First-principles data

gallium phosphide, He_i diffusion, charge state 0
functional: RPA+ on r2SCAN's orbitals
E_m (3D): 0.78 eV